DFT results

derived from HSE06, and from the study of doping limits (r2SCAN+rVV10, against HSE06's band edges) run on chalcopyrite magnesium silicon arsenide finished: span between the two doping limits = 1.70 eV
derived from HSE06, and from the study of doping limits (r2SCAN, against HSE06's band edges) run on orthorhombic tantalum(V) nitride finished: span between the two doping limits = 1.48 eV
derived from HSE06, and from the study of doping limits (r2SCAN+rVV10, against HSE06's band edges) run on chalcopyrite copper aluminum diselenide finished: span between the two doping limits = 1.43 eV
derived from HSE06, and from the study of doping limits (r2SCAN, against HSE06's band edges) run on ordered Ge₀.₇₅Si₀.₂₅ (P-4m2, #115) finished: span between the two doping limits = 3.07 eV
derived from HSE06, and from the study of doping limits (r2SCAN, against HSE06's band edges) run on S12A7 (I-4, #82) finished: span between the two doping limits = 2.07 eV